First-principles data

O vacancy near the interface of SiO₂-on-Si(001) (structure model 2), 5.0 Å into the amorphous SiO2 from interface 1, total charge +1, reaction: Si-H-Si → Si-Si + H on a nearby anion by HISS + transition-state theory with a kT/h prefactor (remark: one path at one site in one model; not checked against measurements) => log10 of the forward rate constant (s⁻¹) from the ZPE-corrected barrier at 125 °C -20.2, log10 of the forward rate constant (s⁻¹) from the ZPE-corrected barrier at 400 °C -6.4
V_O defect in the interface region of a-HfO₂ on a-InGaZn₄O₇, 6.7 Å into the amorphous InGaZn4O7 from interface 1, total charge +1, reaction: H in the O vacancy → the vacancy + H on a nearby anion by HSE06 + transition-state theory with a kT/h prefactor (remark: one path at one site in one model; not checked against measurements) => log10 of the forward rate constant (s⁻¹) from the ZPE-corrected barrier at 125 °C 0.9, log10 of the forward rate constant (s⁻¹) from the ZPE-corrected barrier at 400 °C 6.0
a Si dangling bond (backed by one Ge, one O and one Si) near the interface of HfO2/SiO2 on Si0.75Ge0.25(001) strained to Si, 0.6 Å into the Si0.75Ge0.25 from interface 1, the upper (001) face of Si0.75Ge0.25 against SiO2, total charge 0, reaction: Si-H + NH3 → Si-NH2 + H2 by HSE06 + transition-state theory with a kT/h prefactor (remark: one path at one site in one model; the molecule starts bonded to another atom; an end point may not be fully relaxed; more than one step, with one saddle converged; not checked against measurements) => log10 of the forward rate constant (s⁻¹) from the ZPE-corrected barrier at 125 °C -33.6, log10 of the forward rate constant (s⁻¹) from the ZPE-corrected barrier at 400 °C -14.4
a regular Si-O bond near the interface of SiO2 on Si0.75Ge0.25(001) strained to Si, 0.8 Å into the amorphous SiO2 from interface 1, total charge 0, reaction: Si-O + H2 → Si-H + H-O by r²SCAN+rVV10 + transition-state theory with a kT/h prefactor (remark: one path at one site in one model; not checked against measurements) => log10 of the forward rate constant (s⁻¹) from the ZPE-corrected barrier at 125 °C -27.6, log10 of the forward rate constant (s⁻¹) from the ZPE-corrected barrier at 400 °C -10.8, log10 k_−1 (k_−1 in s⁻¹, reverse step, ZPE-corrected) at 125 °C 5.6, log10 k_−1 (k_−1 in s⁻¹, reverse step, ZPE-corrected) at 400 °C 8.8
N(Si)2 dangling-bond defect near the interfaces of Si₃N₄ with the polar faces of GaN, 1.8 Å into the amorphous Si3N4 from interface 2, the N face, (000-1), of GaN against Si3N4, total charge 0, reaction: N-H → bare N + H on a nearby anion by HISS + transition-state theory with a kT/h prefactor (remark: one path at one site in one model; not checked against measurements) => log10 of the forward rate constant (s⁻¹) from the ZPE-corrected barrier at 125 °C -4.2, log10 of the forward rate constant (s⁻¹) from the ZPE-corrected barrier at 400 °C 3.0, log10 k_−1 (k_−1 in s⁻¹, reverse step, ZPE-corrected) at 125 °C -2.7, log10 k_−1 (k_−1 in s⁻¹, reverse step, ZPE-corrected) at 400 °C 3.9
an O vacancy near the interface of amorphous HfO2 on amorphous Al2O3, 0.1 Å into the amorphous Al2O3 from interface 1, total charge 0, reaction: the O vacancy + H2 → 2 H on its cations by HSE06 + transition-state theory with a kT/h prefactor (remark: one path at one site in one model; more than one step, with one saddle converged; a lower spin state wasn't relaxed; not checked against measurements) => log10 of the forward rate constant (s⁻¹) from the ZPE-corrected barrier at 125 °C 0.6, log10 of the forward rate constant (s⁻¹) from the ZPE-corrected barrier at 400 °C 5.8, log10 k_−1 (k_−1 in s⁻¹, reverse step, ZPE-corrected) at 125 °C -14.4, log10 k_−1 (k_−1 in s⁻¹, reverse step, ZPE-corrected) at 400 °C -3.0
Si3≡C• dangling bond near the Al₂O₃/4H-SiC(0001) interface, 1.0 Å into the 4H-SiC from interface 2, the C face, (000-1), of 4H-SiC against Al2O3, total charge +1, reaction: C-H → bare C + H in a nearby bond by HISS + transition-state theory with a kT/h prefactor (remark: one path at one site in one model; the same calculation in HSE06 missed its lab check) => log10 of the forward rate constant (s⁻¹) from the ZPE-corrected barrier at 125 °C -20.7, log10 of the forward rate constant (s⁻¹) from the ZPE-corrected barrier at 400 °C -6.8
C dangling bond on a top-layer C_Si antisite back-bonded to three C atoms near the polar-face SiO₂/4H-SiC interface (model 4), 0.9 Å into the 4H-SiC from interface 1, the Si face, (0001), of 4H-SiC against SiO2, total charge 0, reaction: C• + H2O → C-OH + H by LC-ωPBE + transition-state theory with a kT/h prefactor (remark: one path at one site in one model; not checked against measurements) => log10 of the forward rate constant (s⁻¹) from the ZPE-corrected barrier at 125 °C -16.1, log10 of the forward rate constant (s⁻¹) from the ZPE-corrected barrier at 400 °C -4.0, log10 k_−1 (k_−1 in s⁻¹, reverse step, ZPE-corrected) at 125 °C -1.8, log10 k_−1 (k_−1 in s⁻¹, reverse step, ZPE-corrected) at 400 °C 4.5